{"formula": "TaN (tantalum mononitride)", "sg": "P6̄2m", "case": "solute Ti atoms, rich limits set by the pure elements or spontaneous vacancies, ignoring other compounds", "xc": "PBEsol on r2SCAN geometries", "remark": "the same calculation in r2SCAN missed its lab check; may not be converged with the cell's size; this route is in doubt", "Q (V_Ta mechanism, equilibrium, Ta-rich, from the most stable site) [eV]": 7.06, "equilibrium activation energy for diffusion by the Ta vacancy mechanism, relative to its most stable site (N-rich limit) [eV]": 4.37}
{"formula": "fluorinated α-Al₂O₃ (0001) surface with an F coverage of 15.3 nm⁻²", "case": "reaction Al* + 3 F* + 3 iPrOH(g) → Al vacancy + Al(OiPr)3(g) + 3 HF(g) at a top Al atom (originally bonded to 3 O and 3 F), 1.37 nm² cell", "xc": "RPBE//r2SCAN+rVV10", "remark": "r2SCAN+rVV10 missed its lab check on which materials etch", "overall reaction energy, normalized per atom removed [eV]": 4.20}